Computed values

amorphous oxide of Ga and Zn in the atomic ratio 1:1, Zn atom (neighbours O at 1.92, 1.95, 2.01 and 2.07 Å; nearest metal Zn at 2.73 Å; 4.29 Å from the defect) at interstitial H (charge 0; as H on metal; nearest metals Zn at 1.7 Å, Zn at 1.8 Å, Ga at 3.2 Å, Ga at 3.3 Å and Ga at 3.3 Å)
functional: LAK on r²SCAN geometries
remark: a learned potential made the glass; the structure isn't a minimum in HSE06; this form is never the stable one in HSE06
integrated s spin density within the atom's PAW sphere: -0.002 electrons
p-electron spin moment of the atom within its PAW sphere: -0.001 electrons
local d spin magnetization in the PAW sphere: 0.005 electrons

m-hafnia, Te-for-O substitution, 4-coordinate O site, mean O–Hf bond length 2.20 Å, spin-only moments 1 μB (charge +5) and 0 μB (charge +4), charge +5 in a higher-lying local minimum
functional: HSE06
remark: it has rearranged away from the named sites; one charge is never the lowest (negative U); an unsure charge correction; the host also self-traps holes; such barriers missed their lab check, and real ones can be far lower
classical barrier to hole trapping by the defect in charge state +4, from configuration-coordinate curves: 0.01 eV
Marcus barrier height for hole trapping at the defect with charge +4: 0.02 eV

amorphous WN with one W atom replaced by Zr, avg. over sites
functional: RPBE on r²SCAN geometries
remark: not checked against measurements; a learned potential made the glass; sites were chosen for an easy hop of the host's atom
binding energy to a neighboring W vacancy (positive = attractive): -0.16 eV
vacancy-mediated migration barrier into an adjacent W vacancy: 0.63 eV
vacancy-assisted diffusion activation energy measured from the W self-diffusion value (difference of migration barriers, less the binding to the vacancy): -0.38 eV

beta-Si3N4 [P63/m], Au on Si's site, charge -2, spin 1/2, about C1 symmetry, nucleus: Si with 4 N at 1.66 to 1.75 Å, 3.17 Å from the atom with the most spin
functional: r²SCAN on HSE06 geometries
spin-up minus spin-down electron count in the atom's Voronoi cell: 0.003 electrons

O-terminated TiN(111) with 1 ML O on the sites of the next N layer and H on 1/3 of the O atoms, inhibitor layer of trimethoxy(propyl)silane (bound by Si(nPr)(OMe)3 + H* → SiC5H13O2* + CH4O), 1.62 nm² supercell, coverage of 0.6 molecules/nm²
functional: r²SCAN+rVV10
A_vdW/A_surface, with A_vdW the area covered by the molecules' van der Waals spheres: 0.30
largest gap diameter: 7.6 Å
mean height of the topmost atoms of the molecules above the surface: 3.9 Å

4H-silicon carbide, interstitial Ag, total magnetic moment 0 μB for q = +1 and 1 μB for q = 0
functional: DD-r²SCAN
remark: one charge is never the lowest (negative U)
(+/0) level relative to the valence band maximum: 2.52 eV
(+/0) level's depth below the conduction band minimum: 0.99 eV

e + BrF₂ → F + BrF+ + 2e (dissociative ionization, gas phase)
functional: PBE0-D3(BJ)//ωB97X-D3(BJ)
remark: not checked against measurements
thermochemical onset at 0 K: 13.00 eV

HfCp2Me2 adsorbed on amorphous SiO2 with 4.1 Si-CH3 per nm², molecular adsorbate, areal density 0.69 nm⁻²
functional: r²SCAN+rVV10
remark: one small patch, and a learned potential made the glass
Bader net charge on the adsorbed molecule or its fragments: 0.00 e
adsorption-induced vacuum level shift: 0.37 eV

ClF3 adsorbed on Si(100)-(2×1), with one OH and one H on each dimer, and every OH on the same side of the row, coverage 0.85 per nm², reacted: split into Cl (on Si) and 3 × F (on Si), 3 Cl-F bonds opened
functional: r²SCAN+rVV10
remark: not checked against measurements; other products may be lower
E_ads for reactive adsorption from the gas phase (negative if exothermic): -11.18 eV

the reaction NH2* → NH* + H* on Al-terminated RuAl(100)
functional: optB88-vdW//rev-vdW-DF2
remark: not checked against measurements
reaction energy relative to isolated adsorbed species, without coadsorbate interactions: 0.58 eV

non-crystalline InGaZnO₄, O atom (bonded to 1 Ga and 3 Zn; 2.48 Å from the defect) at an O vacancy holding two H (charge 0; as two H on metals; the missing O was bonded to 3 In and 1 Ga; nearest metals Ga at 1.7 Å, In at 2.1 Å, In at 2.3 Å, In at 2.6 Å and Zn at 3.4 Å)
functional: r²SCAN
remark: such values missed their lab check; a learned potential made the glass
C_Q(¹⁷O): -3.73 MHz
electric field gradient asymmetry parameter: 0.14

GaN [P63mc], Mg on Ga's site at the threading mixed (a+c) dislocation, Burgers vector 1/3⟨11-23⟩, line along [0001], glide plane (1-100), lowest core structure found, one defect per 10.4 Å of line
functional: r²SCAN
d_NN(Mg), bulk, q = -1: 2.04 Å
Lowdin charge of Mg, bulk defect in charge state -1: 1.64 e

Si–Ru pair (neutral atoms, isolated), lowest unrestricted SCF solution located
functional: scalar-relativistic PBE0
remark: unlike r2SCAN's
number of spin-up minus spin-down electrons with the atoms 0.5 Å apart: 0.00

CH₃CH₂CH₂CH* on the Si-terminated hexagonal MoSi₂(101̄1) surface
functional: r²SCAN+rVV10//rev-vdW-DF2
remark: the same calculation in rev-vdW-DF2 missed its lab check
formation energy ΔE_f with respect to gaseous CH₄ and H₂: 2.32 eV

In-Ga-Zn oxide (amorphous, 1:1:4 metal atomic ratio), O atom (bonded to 1 In and 3 Zn; 3.14 Å from the defect) at an O vacancy holding one H (charge +1; as H on metal; the missing O was bonded to 1 In and 3 Zn; nearest metals Zn at 1.9 Å, Zn at 1.9 Å, Zn at 1.9 Å, In at 2.4 Å and Zn at 3.4 Å)
functional: r²SCAN
remark: not checked against measurements; a learned potential made the glass; without the cell's charged background, about 0.2 eV higher per unit of positive charge; with the core hole its sign may differ
initial-state ΔBE(O 1s) vs. the O mean in the defect-free film: 0.40 eV
initial-state oxygen 1s core-electron binding energy minus that of the same atom without the defect: 0.16 eV

Cl-covered Mo(110) (5.4 Cl atoms per nm² on the terrace), etch step *MoOCl2 + *Cl → MoOCl3(g) (the Mo is an adatom, and takes Cl from the terrace), lateral cell area of 1.12 nm²
functional: r²SCAN+rVV10
remark: not checked against measurements; the open-shell product is less sure
reaction energy including product desorption: 5.03 eV
ΔE_des of the volatile product from its most stable adsorbed configuration located: 5.09 eV

amorphous oxide of Ga and Zn in the atomic ratio 1:2, Zn atom (bonded to 4 O; 3.95 Å from the defect) at an O vacancy holding one H (charge -1; as H on metal; the missing O was bonded to 1 Ga and 3 Zn; nearest metals Zn at 1.5 Å, Zn at 1.6 Å, Zn at 1.8 Å, Zn at 2.0 Å and Zn at 3.3 Å)
functional: LAK on r²SCAN geometries
remark: such values missed their lab check; a learned potential made the glass; metals trap two of the electrons, and in HSE06 such forms are almost never as stable as charge +1
C_Q(⁶⁷Zn): 23.4 MHz

a-Al₂O₃ with an OH site density of 7.2 sites/nm², reaction [C4H12NSi]* + Mo(PhEt)2 → [C4H12NSi]Mo(PhEt)* + PhEt (Mo(PhEt)2 = bis(ethylbenzene)molybdenum) at a full inhibitor layer of bis(dimethylamino)dimethylsilane (bound by SiMe2(NMe2)2 + H* → SiC4H12N* + C2H7N; 1.8 per nm²), less one molecule per cell,, lateral cell area: 1.11 nm²
functional: r²SCAN+rVV10
remark: not checked against measurements; one patch of a glass that a learned potential made; the slab has a lower form
overall reaction energy, separated reactants to separated products: 1.68 eV

initially bare Cu(110), after adsorbing 16.7 F per nm², reaction F(g) → F(surface), 0.72 nm² cell
functional: rev-vdW-DF2//r²SCAN+rVV10
remark: r2SCAN+rVV10 missed its lab check; a rebuilt layer, which a real surface needn't reach
mean reaction energy between zero coverage and this coverage: -3.82 eV

the gas-phase protolysis Ni(acac)2 + HCl → Ni(acac)Cl + Hacac, Hacac: acetylacetone (enol), acac: acetylacetonate
functional: r²SCAN-D4//ωB97X-D3(BJ)
remark: the same calculation in ωB97M-V missed its lab check on transition metals' reaction enthalpies; a ground state's spin is unsure
ΔH_rxn at 298 K: 27.4 kJ mol⁻¹

gaseous Ti(allyl)Cl3, name: (allyl)trichlorotitanium
functional: ωB97M-V//ωB97X-D3(BJ)
Ti 3d character of the excess-electron orbital in the relaxed anion: 74 %
Cl 3p character of the excess-electron orbital in the relaxed anion: 12 %
C 2p character of the excess-electron orbital in the relaxed anion: 5 %
weight of the relaxed anion's excess-electron orbital outside the span of the occupied free-atom shells: 7 %
√⟨r²⟩ of the excess-electron orbital at the anion's equilibrium structure: 1.4 Å

hydrolysis of the Si–N bond in the silicon nitride cluster model Si(OH)₃-NH₂ by water in aqueous solution, extra explicit H2O: 6, medium: pure water, mechanism: associative
functional: ωB97M-V/C-PCM//B3LYP-D4
remark: this method missed its lab check; ωB97M-V's Si-N barriers are far below those from measured etch rates
free energy of activation ΔG_act (25 °C, max. rise from reactants or any prior minimum): 52.2 kJ mol⁻¹
log10(k_Eyring/s⁻¹) per bond at 25 °C in pure water: 3.7

tantalum arsenide (TaAs) [I4₁md, tetragonal], free-standing [110] nanowire (d = 0.8 nm), 14 atoms per unit cell, composition Ta₇As₇, T = 300 K, transport along the wire axis
functional: RPBE on rescaled r²SCAN geometries
remark: not checked against measurements; partly reconstructed from the ideal cut; very sensitive to the Fermi level
ballistic conductance G_b: 0.902 G₀
ballistic conductance normalised to cross-sectional area: 0.137 ×10¹⁵ S/m²
ratio of ballistic conductance per cross-sectional area to that of the bulk: 3.15
ratio of electrical conductivity to that of the bulk for a common constant relaxation time: 2.64

bixbyite indium(III) oxide, H-for-O substitution
functional: HSE06
distance between H and its nearest neighbor In in the +1 charge state: 2.07 Å
displacement of H from the lattice site in charge state +1: 0.17 Å

a free-standing (100) film of 6 cation layers cut from polar orthorhombic (Pca21) HfO2, polar axis c, 1×2 cell, bare, doped with 1 La for Hf and 1 interstitial H per 51 Å² cell, dopants in the middle layers
functional: r²SCAN+rVV10
remark: not checked against measurements; the doped film is only metastable
E_sol vs. La₂O₃ (hexagonal, consumed), H₂O (consumed) and HfO₂ (monoclinic, released): 0.670 eV per La
absolute difference in vacuum-level step between the doped and undoped films: 0.13 eV

[Ge(C₃H₂O₄)₂(H₂O)₂] in water, octahedral, singlet, ligand bound by 4 carboxyl O; ligand, in any protonation state: malonate
functional: ωB97M-V/SMD//B3LYP-D4 with 12 explicit outer waters
total intrinsic atomic orbital (IAO) charge on the outer waters: 0.19 e

CH₃OH dissociation into CH₃ and OH on the Si-terminated (011) surface of MnP-type RhSi (lattice axes b < a < c)
functional: r²SCAN+rVV10//rev-vdW-DF2
remark: the same calculation in rev-vdW-DF2 missed its lab check; a structure isn't fully relaxed
barrier height from the adsorbed reactant to the transition state: 1.07 eV
E_TS − E(gas-phase reactant): 0.03 eV

antiparallel bilayer of GaSe-type AlTe on InSe in AbbA BaaB stacking, site letters run upward, cations lowercase and anions uppercase, layers constrained to equal in-plane lattice constants
functional: optB86b-vdW
remark: not checked against measurements
valence band edge E_v relative to the vacuum above the top surface: -5.392 eV
E_C − E_vac,top: -4.363 eV

In-Ga-Zn oxide (amorphous, 3:1:1 metal atomic ratio), O atom (of a hydroxyl; neighbours In at 2.14 Å (which has 6 O), In at 2.17 Å (6 O); H at 0.968 Å; 0.97 Å from the defect) at interstitial H (charge -1; as a hydroxyl; nearest metals In at 2.7 Å, In at 2.8 Å, In at 2.9 Å, Ga at 2.9 Å and Zn at 3.1 Å)
functional: r²SCAN
remark: not checked against measurements; a learned potential made the glass; it may ionize in a larger cell; metals trap two of the electrons, and in HSE06 such forms are almost never as stable as charge +1; includes a lasting rearrangement of the glass; without the cell's charged background, about 0.2 eV higher per unit of positive charge; with the core hole its sign may differ
initial-state ΔBE(O 1s) vs. the O mean in the defect-free film: 0.58 eV
initial-state oxygen 1s core-electron binding energy minus that of the same atom without the defect: 0.82 eV

gas-phase dissociative electron attachment e⁻ + AlBr3(PMe3) → AlBr2(PMe3) + Br⁻
functional: PBE0-D3(BJ)//ωB97X-D3(BJ)
remark: not checked against measurements
thermochemical onset at 0 K: 1.18 eV

InCl₂(OSiH₃)(g) dissociating to InCl₂(g) and SiH₃O(g)
functional: ωB97M-V//ωB97X-D3(BJ)
remark: not checked against measurements
BDE at 0 K: 3.65 eV

clean AlN(101̄0) surface, C atom (in C3H7O; bonded to H, O and 2 C) of reacted iPrOH (split into C3H7O (on Al) and H (on N)), adsorbate coverage of 1.08 per nm²
functional: HSE06 ΔSCF on r²SCAN+rVV10 geometries
remark: not checked against measurements; other products may be lower
core-level C 1s binding-energy shift (relative to C bonded to H, O and 2 C in gaseous iPrOH): -1.39 eV